Calculated properties

[MACE-MPA-0 (machine-learned potential)] V3Cr2Al2 (space group R-3m, no. 166): formation energy = -0.1 eV per atom
[r2SCAN meta-GGA] Ru5Ir6Co (space group Immm, no. 71): formation energy = 0.0 eV per atom
[DFT (PBEsol)] CaYLuO4 (space group Cmc2_1, no. 36): formation energy = -3.4 eV per atom
[HSE06 hybrid DFT] AlBiS2 (space group R-3m, no. 166) (remark: doubtful: it includes the strain energy of another functional's geometry): formation energy = -0.8 eV per atom
[r2SCAN meta-GGA] V3PtS7Te (space group R3m, no. 160): formation energy = -0.8 eV per atom
[SOGGA] YRuSb2 (space group P4/nmm, no. 129) (remark: doubtful: it includes the strain energy of another functional's geometry): formation energy = -0.7 eV per atom
[MACE-MPA-0+D3(BJ) (machine-learned potential)] YAgSTe (space group P2_1, no. 4): formation energy = -1.2 eV per atom
[rVV10] CaFAt (space group P4/nmm, no. 129): formation energy = -2.9 eV per atom